Calculated properties

1. Ta3W3Ti2 (Immm, no. 71), at 12 GPa: PET-OMAD-S (machine-learned potential) atomic volume 15.5 Å³/atom